First-principles data

Compound & Space group & System & Theory & Frequency below which heat is carried (50%) [cm-1] & Frequency below which heat is carried (90%) [cm-1] \\
\hline
ordered Ga0.5Al0.5N & I-42d & T = 600 K & r²SCAN & 103 & 212 \\
Gd3CdAlS7 & P63 & at 300 K & r²SCAN & 33 & 82 \\
ordered Hg0.25Zn0.75O & Pmn21 & T = 300 K & r²SCAN & 44 & 173 \\
Ni3PtO8B2 & C2/m & T = 600 K & r2SCAN+U & 82 & 192 \\